1. Y2BC2 in I4/mmm: DFT-PBEsol min. optical phonon freq. (Γ point) 133 1/cm, highest Γ-point phonon frequency without LO–TO splitting 1284 1/cm, phonon ω_rms 492 1/cm
2. Rb2S3 (rubidium trisulfide) in Cmc2_1: r2SCAN+rVV10 min. optical phonon freq. (Γ point) 45 1/cm, ω_max(Γ) with LO–TO splitting 466 1/cm, average frequency ω_avg of the polar lattice vibrations 101 1/cm
3. SrFeSbO5 in Pbam: r2SCAN+U min. optical phonon freq. (Γ point) 88 1/cm
4. HfTaN in P4/nmm: DFT-PBEsol min. optical phonon freq. (Γ point) 105 1/cm, highest Γ-point phonon frequency without LO–TO splitting 581 1/cm, phonon ω_rms 308 1/cm
5. LiV3O6 in R3: r2SCAN+U min. optical phonon freq. (Γ point) 200 1/cm
6. MnFeGaO4 in Imma: r2SCAN+U min. optical phonon freq. (Γ point) 126 1/cm
7. In2V2O7 in Fd-3m: r2SCAN+U min. optical phonon freq. (Γ point) -88 1/cm
8. CuZn2GaTe4 in I-42m: r2SCAN+rVV10 min. optical phonon freq. (Γ point) 56 1/cm, ω_max(Γ) with LO–TO splitting 216 1/cm, 1/ε_∞ − 1/ε_0 0.0197